{"compound": "Cs2RbAs2", "space_group": "C2/c", "method": "HSE06", "maximum magnitude of the atomic-sphere moment μ(As) [Bohr magnetons]": 0.15}
{"compound": "Ag2GeS3", "space_group": "Imm2, No. 44", "method": "r2SCAN", "n(Ag 4d) per atom summed over filled states": 9.8, "DOS-weighted average of E − E_VBM over occupied Ag 4d states [eV]": -3.49, "n(Ge 4s) per atom summed over filled states": 1.2, "DOS-weighted average of E − E_VBM over occupied Ge 4s states [eV]": -10.77, "n(Ge 4p) per atom summed over filled states": 2.1, "n(S 3p) per atom summed over filled states": 4.7}